Compound	Symmetry	System	measured	Functional	Remark	Surface energy [J/m2]
LuTiN2	P4/mmm	(110) surface, 6.7 Å film	-	PBE	-	0.9
bcc Nb	-	(110) surface plane, 11.5 Å thick film	Nb (Im-3m): mean surface energy = 2.1 J/m² (high temperature, near melting point)	optB86b-vdW	-	2.4
WC-type MoN	P-6m2	(11-20) surface plane, 5.7 Å thick film	-	PET-OMat-S (machine-learned potential)	-	1.7
BaSrF2I2	P21/m	(010) surface plane, 6.8 Å thick film	-	SevenNet-0 (machine-learned potential)	-	0.3
Si2CGe	P3m1	(11-20) surface, 8.6 Å film	-	PBEsol	-	0.4
Hf2ZrMoPb2	Immm	(001) surface plane, 22.7 Å thick film	-	LDA	doubtful: it includes the strain energy of another functional's geometry	0.7
TiVO4	Pmn21	(100) surface, 8.7 Å film	-	PBE	-	1.0
Ga2AlAs2Sb	Imm2	(010) surface plane, 8.3 Å thick film	-	PBEsol+D3(BJ)	doubtful: it includes the strain energy of another functional's geometry	0.9